First-principles data

Q: What does r2SCAN+rVV10 give for the reaction O-H* + Ru(EtCp)2 → O-Ru(EtCp)* + EtCpH (Ru(EtCp)2 = bis(ethylcyclopentadienyl)ruthenium) at a full inhibitor layer of 1,2,4-triazole (bound by triazole + OH* → C2H2N3* + H2O; 3.4 per nm²), less one molecule per cell, on a-SiO2 (4.1 OH/nm²) (slab cell with a surface area of 1.45 nm²) (remark: one patch of a glass that a learned potential made; the slab has a lower form)?
A: The reacting H-C distance at the transition state is 1.38 Å, the reacting Ru-O distance at the transition state is 2.22 Å, the reacting O-H distance at the transition state is 1.21 Å, the reacting Ru-C distance at the transition state (shortest of 5) is 2.21 Å and the reacting Ru-C distance at the transition state (longest of 5) is 3.00 Å.